First-principles data

[MEAM (force field)] TiAl (space group P-6m2), (11-20) surface, 8.6 Å film: surface energy = 1.79 J/m2
[r2SCAN+D3(BJ)-ATM] Y2ScInN4 (space group C2/m), (010) surface plane, 6.7-Å-thick slab: surface energy = 2.31 J/m2
[PBEsol] B2NP (space group P3m1), (11-20) surface plane, 5.8-Å-thick slab: surface energy = -0.18 J/m2
[AM05] wurtzite AlP (space group P63mc), (10-10) surface plane, 16.7-Å-thick slab (remark: doubtful: it includes the strain energy of another functional's geometry): surface energy = 0.86 J/m2
[SevenNet-l3i5 (machine-learned potential)] Ge2Sb2Te5 (space group Cm), (010) surface plane, 6.0-Å-thick slab: surface energy = 0.06 J/m2
[MACE-MPA-0 (machine-learned potential)] TiTaSi4 (space group Amm2), (010) surface plane, 7.1-Å-thick slab: surface energy = 2.12 J/m2
[LDA] tetragonal γ-LiAlO2, (001) surface plane, 7.8-Å-thick slab (remark: doubtful: it includes the strain energy of another functional's geometry): surface energy = 1.85 J/m2
[optB88-vdW] In2PAs (space group P3m1), (11-20) surface plane, 6.3-Å-thick slab: surface energy = 0.63 J/m2
[PBEsol] LaYSb2 (space group R-3m), (11-20) surface, 9.0 Å film (remark: doubtful: it includes the strain energy of another functional's geometry): surface energy = 1.12 J/m2
[MACE-MPA-0 (machine-learned potential)] V2MnFe (space group P4/mmm), (110) surface plane, 4.0-Å-thick slab: surface energy = 2.42 J/m2
[rev-vdW-DF2] Cr (space group Im-3m), (001) surface, 7.0 Å film (remark: doubtful): surface energy = 4.04 J/m2; vs experiment: Cr (Im-3m): mean surface energy 2.3 J/m² (at the melting point)
[LDA] wurtzite-derived MgGeN2, (010) surface plane, 16.6-Å-thick slab (remark: doubtful: it includes the strain energy of another functional's geometry): surface energy = 1.96 J/m2